DFT results

formula & space group & system & method & defect formation energy [eV] \\
\hline
tetragonal BaPd₂Au₄ & I4/mmm & neutral Au vacancy, 28-atom cell, from the pure elements & r²SCAN & 0.75 \\